Formula, System, Method, Result
cubic diamond (carbon), "defect pair of substitutional Mg and substitutional Sn, charge -1, spin 1/2, about C1 symmetry, nucleus: C with 4 C at 1.47 to 1.57 Å, 2.38 Å from the atom with the most spin", PBEsol on HSE06 geometries, isotropic ¹³C hyperfine coupling constant 16.2 MHz; anisotropic ¹³C HFC A_aniso (A∥ = A_iso + 2A_aniso) 1.13 MHz; net unpaired spin inside the atomic Voronoi polyhedron 0.014 electrons
4H-silicon carbide, "defect pair of antisite C on the Si sublattice and a Mg-on-Si substitution, 4H polytype, charge -1, spin 1/2, on the quasi-cubic site of Si and the quasi-cubic site of Si, about C1 symmetry, nucleus: C with 4 C at 1.57 to 1.67 Å, part of the defect, 1.57 Å from the atom with the most spin", DFT-HSE06, isotropic ¹³C hyperfine coupling constant -21.4 MHz; anisotropic ¹³C HFC A_aniso (A∥ = A_iso + 2A_aniso) 1.31 MHz; net unpaired spin inside the atomic Voronoi polyhedron -0.004 electrons; atomic s spin population ρs (PAW sphere) -0.003 electrons; p-orbital spin population in the atom's PAW sphere -0.009 electrons